| crystal | system | method | remark | result |
|---|---|---|---|---|
| a-InGaZnO4 (cooling rate 270 K/ps) | O atom (neighbours Zn at 1.88 Å (which has 4 O), Zn at 1.99 Å (5 O), In at 2.09 Å (6 O), In at 2.21 Å (6 O); 2.34 Å from the defect) at interstitial H (charge 0; as H on metal; nearest metals Zn at 1.8 Å, Ga at 2.0 Å, Zn at 2.7 Å, In at 3.1 Å and Ga at 3.1 Å) | LAK on r2SCAN geometries | a learned potential made the glass; the structure isn't a minimum in HSE06; this form is never the stable one in HSE06 | s contribution to the local spin moment in the PAW sphere 0.004 electrons; p-orbital spin population in the atom's PAW sphere 0.099 electrons |
| a-InZnO (In:Zn = 1:5) | Zn atom (neighbours O at 1.87, 1.91, 1.98 and 2.01 Å; nearest metal Zn at 2.77 Å; 3.29 Å from the defect) at interstitial H (charge 0; as H on metal; nearest metals Zn at 1.7 Å, Zn at 1.8 Å, Zn at 2.1 Å, Zn at 3.0 Å and Zn at 3.1 Å) | HSE06 on r2SCAN geometries | a learned potential made the glass; the structure isn't a minimum in HSE06; this form is never the stable one in HSE06 | s contribution to the local spin moment in the PAW sphere -0.002 electrons; p-orbital spin population in the atom's PAW sphere -0.001 electrons; d spin density integrated over the atom's PAW sphere 0.006 electrons |
| amorphous oxide with a metal composition of In:Ga:Zn = 3:2:1 | O atom (neighbours Ga at 1.93 Å (which has 4 O), In at 2.25 Å (6 O), Zn at 2.25 Å (5 O), In at 2.32 Å (5 O), In at 2.55 Å (6 O); 2.96 Å from the defect) at an O vacancy (charge +1; the missing O was bonded to 1 In, 1 Ga and 1 Zn; nearest metals In at 2.2 Å, Ga at 2.5 Å, Zn at 2.6 Å, Zn at 2.7 Å and In at 3.4 Å) | r²SCAN | a learned potential made the glass; it may ionize in a larger cell; this form is never the stable one in HSE06 | s contribution to the local spin moment in the PAW sphere 0.012 electrons; p-orbital spin population in the atom's PAW sphere 0.020 electrons |
| amorphous oxide with a metal composition of In:Ga:Zn = 1:2:1 | Ga atom (neighbours O at 1.84, 1.85 and 1.91 Å; nearest metal Zn at 2.71 Å; 1.87 Å from the defect) with the most spin in its sphere at an O vacancy (charge +1; the missing O was bonded to 2 In and 1 Ga; nearest metals Ga at 1.9 Å, In at 2.2 Å, In at 2.3 Å, Zn at 2.9 Å and In at 3.7 Å) | LAK on r2SCAN geometries | a learned potential made the glass; this form is never the stable one in HSE06 | s contribution to the local spin moment in the PAW sphere 0.085 electrons; p-orbital spin population in the atom's PAW sphere 0.085 electrons; d spin density integrated over the atom's PAW sphere 0.005 electrons |
| amorphous Ga-Zn oxide (Ga:Zn = 1:5) | O atom (neighbours Zn at 1.91 Å (which has 4 O), Zn at 1.97 Å (4 O), Zn at 1.99 Å (4 O), Zn at 2.00 Å (4 O); 2.66 Å from the defect) at interstitial H (charge 0; as H on metal; nearest metals Zn at 1.8 Å, Zn at 1.8 Å, Zn at 2.6 Å, Zn at 2.7 Å and Zn at 3.1 Å) | LAK on r2SCAN geometries | a learned potential made the glass; the structure isn't a minimum in HSE06; this form is never the stable one in HSE06 | s contribution to the local spin moment in the PAW sphere 0.002 electrons; p-orbital spin population in the atom's PAW sphere 0.067 electrons |
| a-GaZnO (Ga:Zn = 2:1) | Ga atom (neighbours O at 1.83, 1.85, 1.85 and 1.89 Å; nearest metal Ga at 3.13 Å; 4.19 Å from the defect) at an O vacancy (charge +1; the missing O was bonded to 3 Ga; nearest metals Ga at 1.8 Å, Ga at 1.8 Å, Ga at 2.6 Å, Ga at 3.5 Å and Ga at 3.5 Å) | HSE06 on r2SCAN geometries | a learned potential made the glass; this form is never the stable one in HSE06 | s contribution to the local spin moment in the PAW sphere 0.002 electrons; p-orbital spin population in the atom's PAW sphere 0.001 electrons; d spin density integrated over the atom's PAW sphere 0.001 electrons |
| amorphous In-Ga oxide (In:Ga = 1:1) | In atom (neighbours O at 2.11, 2.12, 2.16, 2.18, 2.27 and 2.54 Å; nearest metal In at 3.21 Å; 4.76 Å from the defect) at an O vacancy (charge +1; the missing O was bonded to 1 In and 2 Ga; nearest metals Ga at 1.9 Å, Ga at 2.0 Å, In at 2.5 Å, In at 2.9 Å and Ga at 3.2 Å) | LAK on r2SCAN geometries | a learned potential made the glass; it may ionize in a larger cell; this form is never the stable one in HSE06 | s contribution to the local spin moment in the PAW sphere 0.005 electrons; p-orbital spin population in the atom's PAW sphere 0.003 electrons; d spin density integrated over the atom's PAW sphere 0.001 electrons |
| amorphous oxide with a metal composition of In:Ga:Zn = 1:3:6 | Zn atom (neighbours O at 1.90, 1.92, 1.96 and 2.40 Å; nearest metal Ga at 2.96 Å; 4.17 Å from the defect) at an O vacancy holding one H (charge 0; as H on metal; the missing O was bonded to 2 Ga and 1 Zn; nearest metals Ga at 1.8 Å, Zn at 2.0 Å, Ga at 2.4 Å, Zn at 2.5 Å and Zn at 3.1 Å) | LAK on r2SCAN geometries | a learned potential made the glass; it may ionize in a larger cell; this form is never the stable one in HSE06 | s contribution to the local spin moment in the PAW sphere 0.004 electrons; p-orbital spin population in the atom's PAW sphere 0.003 electrons; d spin density integrated over the atom's PAW sphere 0.001 electrons |
| a-InZnO (In:Zn = 1:3) | Zn atom (neighbours O at 1.96, 1.99 and 2.05 Å; H at 1.65 Å; nearest metal Zn at 3.02 Å; 1.65 Å from the defect) at an O vacancy holding one H (charge 0; as H on metal; the missing O was bonded to 2 In and 2 Zn; nearest metals Zn at 2.0 Å, In at 2.1 Å, In at 2.4 Å, Zn at 3.0 Å and Zn at 3.1 Å) | LAK on r2SCAN geometries | a learned potential made the glass; this form is never the stable one in HSE06 | s contribution to the local spin moment in the PAW sphere 0.013 electrons; p-orbital spin population in the atom's PAW sphere 0.016 electrons; d spin density integrated over the atom's PAW sphere 0.006 electrons |
| amorphous oxide with a metal composition of In:Ga:Zn = 1:3:2 | O atom (neighbours Ga at 1.87 Å (which has 4 O), Zn at 1.97 Å (4 O), In at 2.08 Å (4 O), Zn at 2.37 Å (5 O); 5.29 Å from the defect) at an O vacancy holding one H (charge 0; as H on metal; the missing O was bonded to 2 Ga and 1 Zn; nearest metals Ga at 1.9 Å, Zn at 1.9 Å, Ga at 2.5 Å, Ga at 3.2 Å and In at 3.4 Å) | r²SCAN | a learned potential made the glass; this form is never the stable one in HSE06 | s contribution to the local spin moment in the PAW sphere 0.008 electrons; p-orbital spin population in the atom's PAW sphere 0.071 electrons |
| amorphous oxide with a metal composition of In:Ga:Zn = 4:2:3 | O atom (neighbours In at 2.10 Å (which has 5 O), In at 2.11 Å (5 O), In at 2.17 Å (6 O); H at 2.09 Å; 2.09 Å from the defect) at interstitial H (charge 0; as H on metal; nearest metals Zn at 1.8 Å, Ga at 2.6 Å, Zn at 2.8 Å, In at 2.8 Å and In at 3.1 Å) | r²SCAN | a learned potential made the glass; the structure isn't a minimum in HSE06; this form is never the stable one in HSE06 | s contribution to the local spin moment in the PAW sphere 0.006 electrons; p-orbital spin population in the atom's PAW sphere 0.084 electrons |
| amorphous oxide with a metal composition of In:Ga:Zn = 2:1:1 | Ga atom (neighbours O at 1.83, 1.84 and 1.88 Å; nearest metal Zn at 2.89 Å; 1.74 Å from the defect) at an O vacancy (charge +1; the missing O was bonded to 1 In, 1 Ga and 1 Zn; nearest metals Ga at 1.7 Å, In at 1.9 Å, Zn at 2.0 Å, Ga at 3.2 Å and Zn at 3.5 Å) | r²SCAN | a learned potential made the glass; this form is never the stable one in HSE06 | s contribution to the local spin moment in the PAW sphere 0.039 electrons; p-orbital spin population in the atom's PAW sphere 0.056 electrons; d spin density integrated over the atom's PAW sphere 0.012 electrons |
| a-Ga2O3 | O atom (neighbours Ga at 1.89 Å (which has 4 O), Ga at 1.95 Å (4 O), Ga at 1.99 Å (5 O); H at 1.54 Å; 1.54 Å from the defect) with the most spin in its sphere at interstitial H (charge 0; as H on metal; nearest metals Ga at 1.8 Å, Ga at 1.9 Å, Ga at 2.4 Å, Ga at 2.9 Å and Ga at 3.0 Å) | HSE06 on r2SCAN geometries | a learned potential made the glass; the structure isn't a minimum in HSE06; this form is never the stable one in HSE06 | s contribution to the local spin moment in the PAW sphere 0.019 electrons; p-orbital spin population in the atom's PAW sphere 0.207 electrons |
| amorphous In-Ga-Zn oxide (In:Ga:Zn = 3:1:1) | In atom (neighbours O at 2.15, 2.18, 2.18, 2.20, 2.23 and 2.41 Å; nearest metal Zn at 3.11 Å; 5.15 Å from the defect) at an O vacancy (charge +1; the missing O was bonded to 2 In and 1 Zn; nearest metals In at 1.5 Å, In at 2.5 Å, Zn at 2.7 Å, Ga at 3.2 Å and In at 3.5 Å) | LAK on r2SCAN geometries | a learned potential made the glass; this form is never the stable one in HSE06 | s contribution to the local spin moment in the PAW sphere 0.003 electrons; p-orbital spin population in the atom's PAW sphere 0.002 electrons; d spin density integrated over the atom's PAW sphere 0.001 electrons |
| amorphous oxide with a metal composition of In:Ga:Zn = 5:1:6 | Ga atom (neighbours O at 1.82, 1.84 and 1.95 Å; nearest metal Zn at 2.69 Å; 2.47 Å from the defect) with the most spin in its sphere at an O vacancy holding one H (charge 0; as H on metal; the missing O was bonded to 3 In and 1 Ga; nearest metals In at 2.2 Å, Ga at 2.5 Å, In at 2.7 Å, In at 2.9 Å and Zn at 3.4 Å) | r²SCAN | a learned potential made the glass; it may ionize in a larger cell; this form is never the stable one in HSE06 | s contribution to the local spin moment in the PAW sphere 0.062 electrons; p-orbital spin population in the atom's PAW sphere 0.073 electrons; d spin density integrated over the atom's PAW sphere 0.017 electrons |
| amorphous oxide with a metal composition of In:Ga:Zn = 1:1:4 | Zn atom (neighbours O at 1.90, 1.93, 1.96 and 2.07 Å; nearest metal Zn at 3.05 Å; 3.33 Å from the defect) at interstitial H (charge 0; as H on metal; nearest metals Zn at 1.8 Å, Zn at 1.8 Å, Ga at 3.1 Å, In at 3.1 Å and Zn at 3.2 Å) | HSE06 on r2SCAN geometries | a learned potential made the glass; the structure isn't a minimum in HSE06; this form is never the stable one in HSE06 | s contribution to the local spin moment in the PAW sphere -0.001 electrons; p-orbital spin population in the atom's PAW sphere -0.001 electrons; d spin density integrated over the atom's PAW sphere 0.002 electrons |
| amorphous oxide with a metal composition of In:Ga:Zn = 2:3:1 | O atom (neighbours Ga at 1.86 Å (which has 4 O), In at 2.13 Å (6 O), In at 2.18 Å (5 O); 3.17 Å from the defect) at an O vacancy (charge +1; the missing O was bonded to 1 In, 2 Ga and 1 Zn; nearest metals Ga at 1.8 Å, Ga at 2.3 Å, In at 2.3 Å, Zn at 2.8 Å and Ga at 3.4 Å) | HSE06 on r2SCAN geometries | a learned potential made the glass; this form is never the stable one in HSE06 | s contribution to the local spin moment in the PAW sphere 0.003 electrons; p-orbital spin population in the atom's PAW sphere 0.048 electrons |
| a-GaZnO (Ga:Zn = 5:1) | Ga atom (neighbours O at 1.81, 1.84, 1.86 and 1.87 Å; nearest metal Ga at 3.05 Å; 2.39 Å from the defect) at interstitial H (charge 0; as H on metal; nearest metals Ga at 2.0 Å, Ga at 2.4 Å, Ga at 2.9 Å, Ga at 3.0 Å and Ga at 3.0 Å) | HSE06 on r2SCAN geometries | a learned potential made the glass; this form is never the stable one in HSE06 | s contribution to the local spin moment in the PAW sphere -0.002 electrons; p-orbital spin population in the atom's PAW sphere -0.004 electrons; d spin density integrated over the atom's PAW sphere -0.001 electrons |
| amorphous oxide with a metal composition of In:Ga:Zn = 1:1:2 | O atom (neighbours Zn at 1.98 Å (which has 5 O), Zn at 2.03 Å (3 O), Ga at 2.05 Å (5 O), In at 2.09 Å (4 O); 2.38 Å from the defect) at an O vacancy holding one H (charge 0; as H on metal; the missing O was bonded to 1 In and 2 Zn; nearest metals In at 1.6 Å, Zn at 2.2 Å, Zn at 2.4 Å, Zn at 3.1 Å and Ga at 3.4 Å) | HSE06 on r2SCAN geometries | a learned potential made the glass; it may ionize in a larger cell; this form is never the stable one in HSE06 | s contribution to the local spin moment in the PAW sphere 0.006 electrons; p-orbital spin population in the atom's PAW sphere 0.081 electrons |
| amorphous In-Zn oxide (In:Zn = 1:2) | O atom (neighbours Zn at 1.93 Å (which has 5 O), Zn at 2.00 Å (4 O), Zn at 2.03 Å (4 O), In at 2.18 Å (4 O); 3.02 Å from the defect) at an O vacancy (charge +1; the missing O was bonded to 1 In and 2 Zn; nearest metals Zn at 1.9 Å, In at 2.0 Å, Zn at 2.9 Å, Zn at 3.3 Å and Zn at 3.4 Å) | LAK on r2SCAN geometries | a learned potential made the glass; it may ionize in a larger cell; this form is never the stable one in HSE06 | s contribution to the local spin moment in the PAW sphere 0.007 electrons; p-orbital spin population in the atom's PAW sphere 0.068 electrons |
| amorphous Ga-Zn oxide (Ga:Zn = 1:1) | Zn atom (neighbours O at 1.92, 1.98 and 1.99 Å; nearest metal Ga at 2.73 Å; 1.93 Å from the defect) at an O vacancy (charge +1; the missing O was bonded to 1 Ga and 3 Zn; nearest metals Zn at 1.9 Å, Zn at 1.9 Å, Ga at 2.0 Å, Zn at 2.1 Å and Zn at 3.7 Å) | HSE06 on r2SCAN geometries | a learned potential made the glass; this form is never the stable one in HSE06 | s contribution to the local spin moment in the PAW sphere 0.032 electrons; p-orbital spin population in the atom's PAW sphere 0.032 electrons; d spin density integrated over the atom's PAW sphere 0.006 electrons |
| amorphous oxide with a metal composition of In:Ga:Zn = 1:4:1 | O atom (neighbours Ga at 1.98 Å (which has 5 O), In at 2.10 Å (5 O), Ga at 2.13 Å (4 O), In at 2.15 Å (6 O); 2.5 Å from the defect) at an O vacancy holding two H (charge +1; as H2; the missing O was bonded to 1 In and 2 Ga; nearest metals Ga at 2.1 Å, In at 2.5 Å, Ga at 2.6 Å, Ga at 2.9 Å and Ga at 3.4 Å) | r²SCAN | a learned potential made the glass; this form is never the stable one in HSE06 | s contribution to the local spin moment in the PAW sphere 0.003 electrons; p-orbital spin population in the atom's PAW sphere 0.030 electrons |
| amorphous In-Zn oxide (In:Zn = 2:1) | In atom (neighbours O at 2.02, 2.07, 2.10, 2.29 and 2.37 Å; nearest metal Zn at 2.78 Å; 2.72 Å from the defect) at an O vacancy holding one H (charge 0; as H on metal; the missing O was bonded to 3 In; nearest metals In at 2.0 Å, In at 2.0 Å, In at 2.7 Å, In at 3.4 Å and In at 3.5 Å) | HSE06 on r2SCAN geometries | a learned potential made the glass; it may ionize in a larger cell; this form is never the stable one in HSE06 | s contribution to the local spin moment in the PAW sphere -0.001 electrons; p-orbital spin population in the atom's PAW sphere 0.002 electrons; d spin density integrated over the atom's PAW sphere 0.004 electrons |
| amorphous oxide with a metal composition of In:Ga:Zn = 10:1:1 | In atom (neighbours O at 2.15, 2.16, 2.17 and 2.17 Å; nearest metal In at 3.24 Å; 1.95 Å from the defect) with the most spin in its sphere at an O vacancy (charge +1; the missing O was bonded to 3 In; nearest metals In at 2.0 Å, In at 2.2 Å, In at 2.3 Å, In at 3.1 Å and In at 3.6 Å) | HSE06 on r2SCAN geometries | a learned potential made the glass; it may ionize in a larger cell; this form is never the stable one in HSE06 | s contribution to the local spin moment in the PAW sphere 0.094 electrons; p-orbital spin population in the atom's PAW sphere 0.063 electrons; d spin density integrated over the atom's PAW sphere 0.009 electrons |